r2SCAN-D4//ωB97X-D3(BJ) run on the gas-phase ion-pair formation e⁻ + Hacnac → CH3NHC(CH3)CHCO⁺ + CH3⁻ + e⁻, parent molecule: 4-methylamino-3-penten-2-one (remark: not checked against measurements) finished: thermochemical threshold Eth(0 K) = 9.06 eV
r2SCAN with semicore states run on amorphous multicomponent oxide with In, Ga and Zn cations in a mole ratio of 4:1:1, Ga atom (bonded to 4 O at 1.81 to 1.88 Å) (the lower in coupling of 2 such), non-defective cell, melt-quench realization 2 (remark: such values missed their lab check; a learned potential made the glass) finished: ⁷¹Ga quadrupole coupling constant (C_Q) = 15.6 MHz